r2SCAN+rVV10 predicts that Na2CdSnCl6 in R3 has an energy above hull of 38 meV/atom, a cohesive energy of 3.11 eV/atom, a density of 3.17 g/cm³ and a formation energy with spin-orbit coupling of -1.615 eV/atom. r2SCAN gives weberite-type Sm3TaO7 in Cmcm, #63 an electrons per atom (filled shells, Sm 5d) of 1.2, a band centre from the valence band top (filled shells, Sm 5d) of -2.49 eV, an electrons per atom (filled shells, Ta 5d) of 2.3, a band centre from the valence band top (filled shells, Ta 5d) of -3.90 eV, an electrons per atom (filled shells, O 2p) of 4.9 and a band centre from the valence band top (filled shells, O 2p) of -2.08 eV.